{"compound": "Zr₄GaSnC₂", "space_group": "P6̄m2", "method": "SevenNet-l3i5 (machine-learned potential)", "B0 [GPa]": 128}
{"compound": "In₂BiTe", "space_group": "P4/mmm", "method": "PET-OMat-S (machine-learned potential)", "B0 [GPa]": 33}
{"compound": "HfO₂", "space_group": "Fm3̄m", "system": "on the lattice of NpO2", "method": "rVV10+U", "B0 [GPa]": 80, "observed": "unstrained HfO2 (PbCl2 type, Pnma): bulk modulus 340 GPa"}
{"compound": "Si₂Se₃", "space_group": "P3̄1m", "method": "rev-vdW-DF2", "B0 [GPa]": 37}
{"compound": "Co₅Al₃", "space_group": "P3m1", "system": "on the lattice of Cu5Al3", "method": "EAM (force field)", "B0 [GPa]": 91}
{"compound": "SrBaAs", "space_group": "I4/mmm", "method": "PET-OMat-S (machine-learned potential)", "B0 [GPa]": 25}
{"compound": "PbO", "space_group": "Fm3̄m", "system": "on the lattice of BaO", "method": "DFT-r2SCAN", "B0 [GPa]": 39, "observed": "unstrained PbO (massicot, Pbcm): bulk modulus 22.7 GPa (single crystal, isothermal, single-crystal XRD compression)"}
{"compound": "SrLa₂Te₂F₄", "space_group": "I4/mmm", "method": "SevenNet-0+D3(BJ) (machine-learned potential)", "B0 [GPa]": 61}